Computed values

crystal & symmetry & system & theory & result \\
\hline
Ba$_2$Sb$_2$O$_7$ & Imma & with the lattice vectors of Sr$_2$Sb$_2$O$_7$ & HSE06 & avg. NN distance r$_{NN}$ 2.030 Å; mean bond length between the Ba site and its 8 nearest neighbours 2.668 Å \\
Ca$_3$Hg$_2$P$_4$ & C2/m & with the lattice vectors of Ca$_3$Zn$_2$P$_4$ & r2SCAN & avg. NN distance r$_{NN}$ 2.576 Å; mean bond length between the Hg site and its 4 nearest neighbours 2.609 Å \\
NiAs-type TiS & - & shear strain of +3% between the [11$\bar{2}$0] and [1$\bar{1}$00] directions & r2SCAN & avg. NN distance r$_{NN}$ 2.467 Å; minimum first-shell distance around S 2.467 Å; longest S bond length in the first coordination shell 2.485 Å \\
AgMn$_2$GaTe$_4$ & I$\bar{4}$2m & with the lattice vectors of AgZn$_2$GaTe$_4$ & r2SCAN & avg. NN distance r$_{NN}$ 2.640 Å; mean bond length between the Mn site and its 4 nearest neighbours 2.687 Å \\
MgRuCoSi & F$\bar{4}$3m & with the lattice vectors of MgRuRhSi & r2SCAN & avg. NN distance r$_{NN}$ 2.572 Å; mean bond length between the Co site and its 8 nearest neighbours 2.572 Å \\
Tl$_2$HgSiSe$_4$ & I$\bar{4}$2m & shear strain of +3.6% between the [110] and [001] directions & HSE06 & avg. NN distance r$_{NN}$ 2.608 Å; minimum first-shell distance around Tl 3.352 Å; longest Tl bond length in the first coordination shell 4.121 Å \\
Zn2ScPd3 & P4/mmm & on the lattice of Mg2ScPd3 & r2SCAN & avg. NN distance r$_{NN}$ 2.757 Å; mean bond length between the Zn site and its 14 nearest neighbours 2.933 Å \\
Nb$_3$Ti$_2$Mo & Amm2 & with the lattice vectors of Nb$_3$W$_2$Mo & r2SCAN & avg. NN distance r$_{NN}$ 2.732 Å; mean bond length between the Ti site and its 8 nearest neighbours 2.809 Å \\
RbNbS$_3$ & Amm2 & with the lattice vectors of KNbS$_3$ & PBEsol & avg. NN distance r$_{NN}$ 2.486 Å; mean bond length between the Rb site and its 11 nearest neighbours 3.400 Å \\
Pd$_5$Sn & C2 & with the lattice vectors of Ag$_5$Sn & r2SCAN & avg. NN distance r$_{NN}$ 2.923 Å; mean bond length between the Pd site and its 12 nearest neighbours 2.955 Å \\
WGe$_2$ & I4/mmm & ε$_{biax}$ = +2% in the (001) plane, all other strains zero & r2SCAN & avg. NN distance r$_{NN}$ 2.678 Å; minimum first-shell distance around W 2.738 Å; longest W bond length in the first coordination shell 2.766 Å \\
Hg$_6$S$_3$SeTe$_2$ & C2/m & with the lattice vectors of Pb$_6$S$_3$SeTe$_2$ & PBEsol & avg. NN distance r$_{NN}$ 2.695 Å; mean bond length between the Hg site and its 6 nearest neighbours 3.042 Å \\
ordered SrRu$_2$SiAs$_{0.5}$P$_{0.5}$ & Amm2 & uniaxial strain ∥ [010]: -3%, transverse dimensions constant & r2SCAN & avg. NN distance r$_{NN}$ 2.502 Å; minimum first-shell distance around P 2.298 Å; longest P bond length in the first coordination shell 2.298 Å \\
MgCu$_2$SiSe$_4$ & Pmn2$_1$ & shear strain of +4.5% between the [010] and [100] directions & r2SCAN & avg. NN distance r$_{NN}$ 2.357 Å; minimum first-shell distance around Si 2.292 Å; longest Si bond length in the first coordination shell 2.306 Å \\
CaLaRhPt & Amm2 & with the lattice vectors of CaLaRhNi & PBEsol & avg. NN distance r$_{NN}$ 2.813 Å; mean bond length between the Pt site and its 2 nearest neighbours 2.702 Å \\
rock salt GaTe & Fm$\bar{3}$m & shear strain of +6.75% between the [001] and [110] directions & r2SCAN & avg. NN distance r$_{NN}$ 2.931 Å; minimum first-shell distance around Ga 2.931 Å; longest Ga bond length in the first coordination shell 2.932 Å \\